With RPBE//rev-vdW-DF2, we obtain for the reaction Ru(EtCp)(dmpd)* → Ru(CH3C(CH)CHC(CH2)CH3)(EtCp)* + H* on Ru(0001) precovered with 7.5 O per nm² (1.59 nm² cell, dmpd: 2,4-dimethylpentadienyl) (remark: any barrier to entering the layer is left out) an energy of the transition state relative to the gas-phase reactant of 1.99 eV.
Calculations on pyrrole adsorbed on amorphous Si2N2O with 1.7 NH2, 3.4 OH and 3.4 NH per nm² (molecular adsorption, coverage 0.85 nm⁻²) with HSE06-D3//r2SCAN+rVV10 (remark: not checked against measurements; one small patch, and a learned potential made the glass; the surface is metastable, as it has a lower form) yield an adsorption energy (negative if bound) of -0.77 eV.
With B2GP-PLYP-D3(BJ)//ωB97X-D3(BJ), we obtain for the gas-phase dissociative electron attachment e⁻ + Mo(NtBu)2Cl → Mo(NtBu)2 + Cl⁻ (remark: not checked against measurements; spin-contaminated; a ground state's spin is unsure) a thermochemical threshold energy at 0 K of 1.30 eV.
Calculations on [Mn(C2H3N3)(H2O)5]²⁺(aq) (octahedral, sextet, ligand bound by 1 ring N, protonated at ring N; ligand, in any protonation state: 1,2,4-triazole) with B3LYP-D4/C-PCM with no outer waters yield a O-H bond length of the most positive H of 0.971 Å, a zero-point energy of 476.3 kJ/mol and a coordination number of Mn of 6.
Calculations on the initial uptake of RuO4 after the inhibitor 1,2,4-triazole (100 Pa; a layer with a one-molecule gap in each cell wherever it stays) on pristine Ru(0001) against a methylated amorphous SiO2 model of SiOCH bearing 2.8 Si-CH3 and 1.4 OH groups per nm² (precursor pressure at the surface 10 Pa) with transition-state theory on r2SCAN+rVV10 (no better than guessing on published processes) (remark: this method missed its lab check on sticking probabilities; first steps on ideal surfaces, not a film's selectivity; one patch of a glass that a learned potential made; the slab may have a lower form; this approach missed its lab check on selectivity; uptake on Ru(0001) may be too high; uptake on SiOCH may be too low) yield a log10 of the uptake rate on Ru(0001) over that on SiOCH (150 °C) of 13.2, a log10 of the uptake rate on Ru(0001) over that on SiOCH (250 °C) of 11.5 and a log10 of the uptake rate on Ru(0001) over that on SiOCH (350 °C) of 10.2.
Calculations on monoclinic (P21/c) HfO2 with La on 6.25% of the cation sites, Sc on 6.25% of the cation sites and compensating vacancies on 3.12% of the O sites (stress-free, one quasi-random Hf28La2Sc2O62 cell) with r2SCAN+rVV10 yield a mean Bader charge of La of 2.15 e, a mean Bader charge of Hf of 2.71 e, a mean Bader charge of Sc of 2.11 e and a mean Bader charge of O of -1.36 e.
Calculations on PbPd2La2 (P4/mbm, #127) (r²SCAN geometry) with DFT-r2SCAN yield a mean Fermi velocity of 5.24 ×10⁵ m/s.
With ωB97M-V//PBE0-D3(BJ), we obtain for the gas-phase reaction WO2Et2 → WO2HEt + C2H4 (remark: not checked against measurements) a reaction enthalpy at 298 K of 128.2 kJ/mol, a Gibbs energy of reaction at 298 K and 1 bar of 86 kJ/mol, a Gibbs energy of reaction at 500 K and 1 bar of 56 kJ/mol and a Gibbs energy of reaction at 700 K and 1 bar of 27 kJ/mol.
Calculations on the gas-phase ion-pair formation e⁻ + ZnEt(NEt2) → Zn(NEt2)⁻ + C2H5⁺ + e⁻ with ωB97M-V//ωB97X-D3(BJ) (remark: not checked against measurements) yield a thermochemical threshold energy at 0 K of 9.69 eV.
With PBE0-D3(BJ), we obtain for gaseous La(OtBu)3 a La-O distance (centre to ligand) of 2.140 Å, an intrinsic atomic orbital charge on the central La of 1.21 e and a Bader charge on the central La of 2.14 e.
With scalar-relativistic r2SCAN, we obtain for a pair of neutral Mn and Ni atoms in vacuum (sign convention: + for a positive Ni end, state: lowest found) a dipole moment (0.25 Å apart) of 0.23 D, a dipole moment (0.3 Å apart) of -0.38 D, a dipole moment (0.35 Å apart) of -1.84 D, a dipole moment (0.4 Å apart) of -3.12 D, a dipole moment (0.45 Å apart) of -1.75 D and a dipole moment (0.5 Å apart) of -1.32 D.
Calculations on an O atom (bonded to 2 In and 2 Ga at 1.89 to 2.24 Å) in amorphous indium-gallium oxide (1:2 In:Ga) (non-defective cell, melt-quench realization 1) with DFT-r2SCAN (remark: such values missed their lab check; a learned potential made the glass) yield a quadrupole coupling C_Q of ¹⁷O of 3.10 MHz and a field-gradient asymmetry η of 0.46.
With HSE06 on r2SCAN geometries, we obtain for an In atom (neighbours O at 2.05, 2.16, 2.19 and 2.37 Å; nearest metal Zn at 2.95 Å; 2.04 Å from the defect) at an O vacancy holding one H (charge 0; as H on metal; the missing O was bonded to 1 In, 1 Ga and 1 Zn; nearest metals Ga at 2.0 Å, In at 2.0 Å, Zn at 2.1 Å, Zn at 2.8 Å and Ga at 3.0 Å) in amorphous InGaZnO4 (cooled at 3 K/ps) (remark: a learned potential made the glass; it may ionize in a larger cell; this form is never the stable one in HSE06) a net s spin on the atom (in its PAW sphere) of 0.060 electrons, a net p spin on the atom (in its PAW sphere) of 0.029 electrons and a net d spin on the atom (in its PAW sphere) of 0.006 electrons.
Calculations on an In atom (with a share of the trapped electrons; neighbours O at 2.12, 2.16, 2.33 and 2.39 Å; nearest metal Ga at 2.64 Å; 2.3 Å from the defect) at an O vacancy holding one H (charge -1; as H on metal; the missing O was bonded to 2 In and 2 Zn; nearest metals Zn at 2.0 Å, In at 2.3 Å, In at 2.4 Å, Ga at 2.5 Å and Zn at 2.6 Å) in amorphous InGaZnO_x (In/Ga/Zn molar ratio 3/1/1) with LAK ΔSCF on r2SCAN geometries (remark: not checked against measurements; a learned potential made the glass; it may ionize in a larger cell; metals trap two of the electrons, and in HSE06 such forms are almost never as stable as charge +1; without the cell's charged background, about 0.2 eV higher per unit of positive charge) yield a core-level In 3d binding-energy shift (relative to its element's mean in the defect-free film) of -0.12 eV.
Calculations on acetylacetone (enol) adsorbed on AlN(0001) with 3/4 ML NH2 and 1/4 ML NH3 on the top-layer Al atoms (supercell area of 1.00 nm²) with transition-state theory on rev-vdW-DF2//r2SCAN+rVV10 (remark: not checked against measurements; the polar slab has an unscreened field) yield a Arrhenius activation energy of molecular desorption (250 °C) of 0.42 eV, a log10 of the rate constant of molecular desorption in s⁻¹ (150 °C) of 11.8 and a log10 of the rate constant of molecular desorption in s⁻¹ (250 °C) of 12.8.
With ωB97M-V//ωB97X-D3(BJ), we obtain for gaseous Mn(MeCp)(CO)3 (name: tricarbonyl(methylcyclopentadienyl)manganese) (remark: not checked against measurements; the double hybrid and the other functionals disagree; a structure keeps a stray imaginary mode; the ion is at best metastable; a dipole-bound anion wouldn't show in this basis) an adiabatic electron affinity of -0.16 eV.